[DFT-PBEsol] a single Mo adatom on Cu(111) with Si in a quarter of its top layer (remark: the same calculation in r2SCAN+rVV10 missed its lab check on metal adatoms; functionals disagree on its spin; the added element's arrangement is assumed): adatom adsorption energy, E_ads = E(slab+atom) − E(slab) − E(atom) = -3.196 eV
[RPBE] H adatom on Ru(0001) (remark: not checked against measurements): adatom adsorption energy, E_ads = E(slab+atom) − E(slab) − E(atom) = -2.781 eV
[r²SCAN+rVV10] Ru adatom on W(110) (remark: this method missed its lab check on metal adatoms): adatom adsorption energy, E_ads = E(slab+atom) − E(slab) − E(atom) = -6.701 eV
[r²SCAN+rVV10] single molybdenum adatom on the (111) surface of rhodium with quarter-monolayer oxygen coverage (remark: this method missed its lab check on metal adatoms; the adatom is metastable, as it's lower once it enters or rearranges the surface; the slab's magnetism may be an artefact; the added element's arrangement is assumed): adatom adsorption energy, E_ads = E(slab+atom) − E(slab) − E(atom) = -5.406 eV
[r²SCAN+rVV10] single Ru adatom on Mo(110) with 0.25 ML Bi substituted into the top layer (remark: this method missed its lab check on metal adatoms; the adatom is metastable, as it's lower once it enters or rearranges the surface; the adatom is partly embedded, or the surface buckles under it; the added element's arrangement is assumed): adatom adsorption energy, E_ads = E(slab+atom) − E(slab) − E(atom) = -5.182 eV